Simulation summary

conversion of surface-bound Zn(C2H5)2F and RuOF3 into surface-bound RuO(C2H5)F3 and Zn(C2H5)F on Ru(0001); rev-vdW-DF2 (remark: further bonds break past the saddle); Zn-C bond length in the transition state (breaking bond) 2.39 Å; dTS(C-Ru), forming bond 2.25 Å; ν_imag of the transition state (magnitude, slab frozen) 433 1/cm; transition-state net Bader charge of the adsorbate -1.71 e; E_ZPE(TS) − E_ZPE(IS) -0.06 eV